{"formula": "tetragonal Al₂Mg₆Ba", "sg": "P4/mmm, no. 123", "xc": "r2SCAN", "lattice constant a [Å]": 4.783, "lattice constant c [Å]": 9.915}
{"formula": "CuAgLa", "case": "(110) slab, around 8 Å in thickness, indices relative to the ordered structure's axes, outermost La exchanged for Y", "xc": "HSE06", "density of states within about 0.2 eV of the Fermi level [states/eV per atom]": 0.519}